Calculated properties

formula & symmetry & case & functional & remark & result \\
\hline
beta-silicon nitride & - & substitutional As impurity at the N site, on the N site with 3 Si neighbours at a mean 1.74 Å, net spin 1 μB at charge -3 and 0 μB at charge -4 & DD-r²SCAN + one-dimensional multiphonon theory with HSE06 coupling & it has rearranged away from the named sites; one charge is never the lowest (negative U); an unsure charge correction; the repulsion is overstated; such values missed their lab check badly, and real capture can be far faster & electron capture cross section by direct multiphonon emission at 300 K for the defect in charge state -3 3.3e-21 cm² \\
quartz (silica) & P3$_2$21 & substitutional F impurity at the O site, net spin 1 μB at charge 0 and 0 μB at charge -1, in a metastable form at charge 0 & DD-r²SCAN + one-dimensional multiphonon theory with HSE06 coupling & one charge is never the lowest (negative U); it has rearranged away from the named sites; one vibration describes it poorly; near or past the s-wave limit, so it only shows fast capture; such values missed their lab check badly, and real capture can be far faster & electron capture cross section by direct multiphonon emission at 300 K for the defect in charge state 0 7.7e-15 cm² \\
monoclinic HfO2 & P21/c & N on O's site next to interstitial H, on the O site with 4 Hf neighbours at a mean 2.20 Å, net spin 1 μB at charge -1 and 0 μB at charge -2, in a metastable form at charge -1 & DD-r²SCAN + one-dimensional multiphonon theory with HSE06 coupling & one charge is never the lowest (negative U); the pair isn't bound at some charges; the host also self-traps holes; from an extrapolated curve; other routes probably dominate; near or past the s-wave limit, so it only shows fast capture; such values missed their lab check badly, and real capture can be far faster & hole capture cross section by direct multiphonon emission at 300 K for the defect in charge state -2 5.2e-19 cm² \\
wurtzite GaN & P63mc & vacancy of Ga, net spin 2 μB at charge -1 and 1 μB at charge -2 & HSE06 + one-dimensional multiphonon theory & the carrier changes its orbital on the way; from an extrapolated curve; other routes probably dominate; such values missed their lab check badly, and real capture can be far faster & hole capture cross section by direct multiphonon emission at 300 K for the defect in charge state -2 2.9e-21 cm²; hole capture cross section by direct multiphonon emission at 150 K for the defect in charge state -2 1.2e-21 cm²; hole capture cross section by direct multiphonon emission at 450 K for the defect in charge state -2 1.3e-20 cm²; C$_p$ (300 K, direct multiphonon capture, defect charge q = -2 before capture) 2.9e-14 cm³/s; local Arrhenius activation energy of the cross-section for capturing a hole at charge -2, near 300 K 0.07 eV \\